compound	space group	theory	computed VBM–CBM gap [eV]
Zn3BeCa2P4	P-3m1	evGW0	1.77